compound; system; theory; remark; result
polar orthorhombic (Pca21) Hf0.5Zr0.5O2 with Al on 6.25% of the cation sites and H on 3.12% of the anion sites; stress-free, one quasi-random Hf15Zr15Al2O62H2 cell; DFT-r2SCAN; -; "⟨ε^S⟩, static relative permittivity 24.0; static dielectric constant for E ∥ a (long axis), clamped cell 19.9; low-frequency dielectric constant along [010], clamped cell 25.9; static dielectric constant parallel to the polarization axis c at constant strain 26.2"
rutile TiO2 with 4 Zn for Ti and 8 Ta for Ti in 12 formula units; lowest arrangement found, stress-free, space group P42/mnm, the ideal rutile cell's axes a ≤ b, single domain at 0 K and fixed strain; DFT-PBEsol; "the same calculation in r2SCAN+rVV10 missed its lab check; undoped rutile TiO2 comes out much too soft"; "mean static relative permittivity 38.8; static κ along the a axis 39.5; b-axis static dielectric constant 39.5; static dielectric tensor component ε_cc 37.4"
polar Pca2₁ ZrO2 with cation-site Sc and anion-site H fractions of 3.12% and 1.56% respectively; unstressed, disorder represented by a single Zr31ScO63H quasirandom cell; DFT-PBEsol; -; "⟨ε^S⟩, static relative permittivity 26.0; static dielectric constant for E ∥ a (long axis), clamped cell 22.3; low-frequency dielectric constant along [010], clamped cell 28.2; static dielectric constant parallel to the polarization axis c at constant strain 27.4"
polar o-Hf0.5Zr0.5O2 with 18.8% of the cations replaced by Tb and 4.69% of the O sites left vacant as compensation; unstressed, disorder represented by a single Hf13Zr13Tb6O61 quasirandom cell; DFT-HSE06; "the polar phase is strongly distorted; a more distorted form of the stress-free polar phase is lower"; "⟨ε^S⟩, static relative permittivity 24.3; static dielectric constant for E ∥ a (long axis), clamped cell 20.9; low-frequency dielectric constant along [010], clamped cell 23.7; static dielectric constant parallel to the polarization axis c at constant strain 28.2"
SrTiO3–SrZrO3 perovskite superlattice with (110) orientation; 2/2 cation-layer sequence, fully relaxed, Pc symmetry, pseudocubic axes ordered a ≤ b, 0 K single domain, strain frozen; r2SCAN+rVV10 with PBEsol's Born charges and ε∞; "this method missed its lab check; the cell is polar, so this may be a frozen ferroelectric's response; omits the quantum motion that keeps real SrTiO3 non-polar"; "mean static relative permittivity 54.1; out-of-plane ε_s 71.6; static κ along the a axis 66.3; b-axis static dielectric constant 66.3; static dielectric tensor component ε_cc 29.8"
Ho-doped tetragonal (P42/nmc) HfO2 with Ho on 6.25% of cation sites and compensating vacancies on 1.56% of O sites; unstressed, disorder represented by a single Hf30Ho2O63 quasirandom cell; DFT (LDA); "the same calculation in r2SCAN+rVV10 missed its lab check; linear only in small fields; functionals disagree widely"; "⟨ε^S⟩, static relative permittivity 42.3; ε_min^S (static, smallest principal value) 21.6; intermediate principal clamped static permittivity ε^S 49.1; largest eigenvalue of the static dielectric tensor at fixed strain 56.1"
monoclinic (P21/c) HfO2 with Ho on 12.5% of the cation sites and compensating vacancies on 3.12% of the O sites; stress-free, one quasi-random Hf28Ho4O62 cell; DFT-HSE06; -; "⟨ε^S⟩, static relative permittivity 16.8; ε_min^S (static, smallest principal value) 14.8; intermediate principal clamped static permittivity ε^S 17.1; largest eigenvalue of the static dielectric tensor at fixed strain 18.6"
P21/c monoclinic phase of Hf0.75Zr0.25O2 with Ba dopants at 6.25% of cation sites and charge-neutralizing O vacancies at 3.12% of sites; unstressed, disorder represented by a single Hf23Zr7Ba2O62 quasirandom cell; r2SCAN+rVV10; -; "⟨ε^S⟩, static relative permittivity 18.3; ε_min^S (static, smallest principal value) 15.3; intermediate principal clamped static permittivity ε^S 19.7; largest eigenvalue of the static dielectric tensor at fixed strain 19.9"